Computed values

* thiophene adsorbed on W(110), with half a layer of O in threefold hollows (2×1), coverage 0.88 per nm², intact: r²SCAN+rVV10 shortest S_ads–W_surf bond distance 2.75 angstrom, largest change in S–C bond distance upon adsorption 0.022 angstrom